DFT results

| formula | system | theory | remark | result |
|---|---|---|---|---|
| bare Pt(111) | reaction C2H3O2* → C2H2O + HO* at a full inhibitor layer of acetic acid (bound by AcOH → C2H3O2* + ½ H2; 7.2 per nm²), 1.67 nm² cell | rev-vdW-DF2//r2SCAN+rVV10 | r2SCAN+rVV10 missed its lab check on layers' densities and losses; a higher saddle may lie on the way; the saddle may be that of another motion | energy barrier 3.31 eV |
| bare NiSi(010), in the setting Pnma, whose b is the shortest axis versus methylated amorphous SiO2 (a model of SiOCH), with 2.8 Si-CH3 and 1.4 OH per nm² | initial uptake of tricarbonyl(2,3-dimethylbutadiene)ruthenium with no inhibitor, precursor at 10 Pa | transition-state theory on r2SCAN+rVV10 (no better than guessing on published processes) | this method missed its lab check on sticking probabilities; first steps on ideal surfaces, not a film's selectivity; one patch of a glass that a learned potential made; the limits are for a further step that takes 1 s or no time; the slab has a lower form; the slab may have a lower form; this approach missed its lab check on selectivity; uptake on SiOCH may be too low | lower bound of log10 of the NiSi(010)-to-SiOCH uptake-rate ratio at 250 °C 12.0; lower bound of log10 of the NiSi(010)-to-SiOCH uptake-rate ratio at 350 °C 10.9; upper bound on log10(r_NiSi(010)/r_SiOCH) at 250 °C 13.6; upper bound on log10(r_NiSi(010)/r_SiOCH) at 350 °C 13.5 |
| amorphous HfO₂ surface with an OH density of 6.7 nm⁻² | reaction O-[C8H11O2Si]* + HfCp(NMe2)3 → O-Hf(C5H5)(NMe2)2* + [C8H11O2Si]NMe2* (HfCp(NMe2)3 = (cyclopentadienyl)tris(dimethylamido)hafnium) at a full inhibitor layer of trimethoxy(phenyl)silane (bound by SiPh(OMe)3 + H* → SiC8H11O2* + CH4O; 2.5 per nm²), less one molecule per cell,, 1.19 nm² cell | r2SCAN+rVV10 | not checked against measurements; an unconfirmed saddle; one patch of a glass that a learned potential made; other bonds change too; the reference layer relaxed to a lower form | energy of the transition state with respect to the separated reactants 1.00 eV; activation energy Ea referenced to the adsorbed state 2.10 eV |
| bare TiN(100) surface | reaction C5H9O2* + H2 → tBuCOOH + H* at a full inhibitor layer of pivalic acid (bound by tBuCOOH → C5H9O2* + ½ H2; 3.9 per nm²), 1.78 nm² cell | RPBE//r2SCAN+rVV10 | r2SCAN+rVV10 missed its lab check on layers' densities and losses; the reference surface relaxed to a lower form | reaction energy to the adsorbed products, relative to the separated reactants 1.89 eV; reaction energy from the separated reactants to the separated products -0.03 eV; desorption energy of the gaseous by-product -1.92 eV |
| H-covered Ru(0001) (1 ML, fcc sites) | reaction RuCp2 → Ru(C5H5)* + C5H5* (RuCp2 = bis(cyclopentadienyl)ruthenium), 1.01 nm² cell | rev-vdW-DF2//r2SCAN+rVV10 | not checked against measurements | reaction energy to the adsorbed products relative to the separated reactants (annealed surface) 0.28 eV |
| amorphous MoO₃ with 4.1 OH/nm² (model of the native oxide on Mo) | reaction Ru(EtCp)2 → C14H17Ru* + H* (by C-H scission; Ru(EtCp)2 = bis(ethylcyclopentadienyl)ruthenium) at a full inhibitor layer of acetic acid (bound by AcOH + OH* → C2H3O2* + H2O; 4.1 per nm²), 1.46 nm² cell | r2SCAN+rVV10 | not checked against measurements; a structure isn't fully relaxed; one patch of a glass that a learned potential made; other bonds change too; the reference layer relaxed to a lower form | energy of the transition state with respect to the separated reactants -0.12 eV; TS energy on the inhibited surface relative to that on the uninhibited surface, each at its best site -0.17 eV; reaction energy to the adsorbed products, relative to the separated reactants -0.48 eV |
| amorphous SiO₂ surface with an OH density of 4.1 nm⁻² | tricarbonyl(trimethylenemethane)ruthenium adsorbed on a full inhibitor layer of octylphosphonic acid (bound by OctPO3H2 + OH* → PC8H18O3* + H2O; 4.1 per nm²), 1.45 nm² cell, gas at 10 Pa | transition-state theory on rev-vdW-DF2//r2SCAN+rVV10 | not checked against measurements; one patch of a glass that a learned potential made; the slab has a lower form; with estimated vibrations | lg θeq for molecular adsorption at 250 °C, with no reactions considered -9.7 |
| Cu2O(100) with 5.6 bridging OH per nm² (a model of copper's native oxide), carrying the product of O-H* + MoOF4 → O-MoOF3* + HF | reaction MoOF3* + H2 → MoHF3(OH)*, 1.43 nm² cell | r2SCAN+rVV10 | the precursor's own reaction is doubtful | net Bader charge of the reacting Mo atom at the TS 2.57 e; net Bader charge of the reacting O atom at the TS -0.93 e |
| bare cubic-phase TaN(100) with a distortion | reaction Hf(NMe2)4 → Hf(NMe2)3* + NMe2* (Hf(NMe2)4 = tetrakis(dimethylamido)hafnium) at a full inhibitor layer of ethanol (bound by EtOH → C2H5O* + ½ H2; 7.8 per nm²), less one molecule per cell,, 1.54 nm² cell, gas at 10 Pa | transition-state theory on r2SCAN+rVV10 | not checked against measurements; a structure isn't fully relaxed; from a constrained structure, not a true saddle; its electronic state is in doubt; the ideal slab's distortion is peculiar to this cell; the inhibitors move aside, over an unknown barrier; with estimated vibrations | log₁₀ of the Arrhenius prefactor for the surface reaction starting from the adsorbed state, in s⁻¹, at 250 °C 8.4; decadic logarithm of the rate coefficient in s⁻¹ for reaction out of the adsorbed state at 250 °C -28.2 |
| amorphous Al₂O₃ slab terminated by 7.2 F per nm² | reaction F* + HfCl4 → Cl* + HfFCl3, 1.11 nm² cell, gas at 10 Pa | transition-state theory on HSE06-D3(BJ)//r2SCAN+rVV10 | r2SCAN+rVV10 missed its lab check on sticking probabilities; a higher saddle may lie on the way; a lower path may exist; includes a rearrangement of the surface; one patch of a glass that a learned potential made; other bonds change too; the product can fall back, so it assumes a further step that takes 1 s; the saddle may be that of another motion; the slab has a lower form | log10 of the net rate per site in s⁻¹ at 150 °C, for this reaction in the absence of competing ones 0.8; log10 of the net rate per site in s⁻¹ at 450 °C, for this reaction in the absence of competing ones 3.9 |
| w-CoO(0001) with a bridging OH density of 5.7 × 10¹⁴ cm⁻² (Co native oxide model) | reaction Ru(tmm)(CO)3 → C7H5O3Ru* + H* (by C-H scission, and then H2O leaves to the gas; Ru(tmm)(CO)3 = tricarbonyl(trimethylenemethane)ruthenium) at a full inhibitor layer of 3-hexyne (bound by hexyne + H* → C6H11*; 2.8 per nm²), 1.40 nm² cell | r2SCAN+rVV10 | an unconfirmed saddle | net Bader charge of the reacting Co atom at the TS 1.23 e; net Bader charge of the reacting O atom at the TS -1.22 e; net Bader charge of the reacting C atom at the TS -0.45 e; net Bader charge of the reacting H atom at the TS 0.45 e |
| bare C54-TiSi2(001) | reaction Hf(MeCp)2Me(OMe) → Hf(MeCp)2Me* + OMe* (Hf(MeCp)2Me(OMe) = methoxo(methyl)bis(methylcyclopentadienyl)hafnium), 1.57 nm² cell | RPBE//r2SCAN+rVV10 | not checked against measurements; other bonds change too; the slab has a lower form | reaction energy to the adsorbed products relative to the separated reactants (annealed surface) 0.59 eV |